DFT results

Within rev-vdW-DF2 on r²SCAN+rVV10 geometries, one triplet O2 molecule in amorphous organosilicate dielectric (SiCOH) averaging 0.33 methyl groups per silicon atom (simulated as Si30C10O55H30) (lowest-energy site in one cell, centered 2.71 Å from the nearest atom of the pristine glass, shortest contact O–H 2.76 Å) (remark: not checked against measurements; the glass is a bond-switching model; the search can miss sites where the gas takes an electron or reacts) is found to have a solution energy E_sol (gas-phase reference, negative = bound) of -0.21 eV. Within r²SCAN on r²SCAN+rVV10 geometries, one He atom in threefold-coordinated (sp²) amorphous BN (lowest-energy site in one cell, centered 3 Å from the nearest atom of the pristine glass, shortest contact He–B 3.00 Å) (remark: not checked against measurements; the glass is a bond-switching model) is found to have a solution energy E_sol (gas-phase reference, negative = bound) of -0.01 eV.